Formula  Case  Theory  Shortest interfacial Al-O bond, adsorbate Al to substrate O [Å]  Largest-magnitude change in Al-Cl bond length on adsorption (signed) [Å]
AlCl3 adsorbed on bare α-quartz SiO2(0001), closed by siloxane bridges  coverage 0.70 per nm², intact  r2SCAN+rVV10  2.06  0.032